Computed values

PET-OMAD-S (machine-learned potential) predicts that Zr₂MoC₂N (space group P3m1) has an elastic modulus C44 of 177.6 GPa, a Hill-averaged Poisson ratio of 0.258, a longitudinal sound speed in the polycrystalline material of 7.723 km/s, a transverse elastic wave velocity in the polycrystal of 4.408 km/s and a Debye temperature from elastic constants of 645.4 K. PET-MAD-S 1.6 (machine-learned potential) predicts that BeAuSb (space group P6₃mc) has an elastic modulus C44 of 19.66 GPa, a Hill-averaged Poisson ratio of 0.399, a longitudinal sound speed in the polycrystalline material of 3.197 km/s, a transverse elastic wave velocity in the polycrystal of 1.311 km/s and a Debye temperature from elastic constants of 161.5 K. SevenNet-l3i5 (machine-learned potential) predicts that AlTiY₂O₆ (space group P4/mmm) has an elastic modulus C44 of 60.22 GPa, a Hill-averaged Poisson ratio of 0.334, a longitudinal sound speed in the polycrystalline material of 7.618 km/s, a transverse elastic wave velocity in the polycrystal of 3.803 km/s and a Debye temperature from elastic constants of 570.9 K. SevenNet-l3i5 (machine-learned potential) gives TaScBa₂O₆ (space group P4/mmm) an elastic modulus C44 of 82.81 GPa, a Hill-averaged Poisson ratio of 0.241, a longitudinal sound speed in the polycrystalline material of 6.137 km/s, a transverse elastic wave velocity in the polycrystal of 3.583 km/s and a Debye temperature from elastic constants of 485.6 K.